Computed values

At the DD-r²SCAN + one-dimensional multiphonon theory with HSE06 coupling level, Sc on Si's site next to a vacancy of Si in 4H-SiC in P63mc (on the quasi-cubic site of Si and the quasi-cubic site of Si, net spin 2 μB at charge -1 and 3 μB at charge -2, in a metastable form at charge -2) (remark: the same atoms are lower as another defect; the spin is unsure; a lower electronic state was found; the pair isn't bound at some charges; the carrier changes its orbital on the way; one vibration describes it poorly; such values missed their lab check badly, and real capture can be far faster) shows a direct multiphonon capture cross-section at 300 K (electron capture at charge -1) of 4.5e-18 cm².
According to r²SCAN+rVV10, the ligand transfer O* + CF4 → O-CF3* + F*, which hands F to a top Mg atom (originally bonded to 5 O) on MgO(100) at zero adsorbate coverage (in-plane supercell area: 1.41 nm2) (remark: not checked against measurements) has an activation barrier (from the adsorbed state) of 2.26 eV, a transition-state energy (relative to the separated reactants) of 1.98 eV, a reverse barrier of 2.63 eV and an overall barrier (largest rise from any state to a later one) of 2.26 eV.